DFT results

We ran RPBE on r2SCAN geometries on an additional aluminum atom in the amorphous Ir45Ta55 matrix (relaxed from the largest voids, mean over sites) (remark: the same calculation in r2SCAN missed its lab check; a learned potential made the glass; single hops understate the barrier to diffusion) and found that its activation energy of the lowest-barrier elementary jump is 1.39 eV.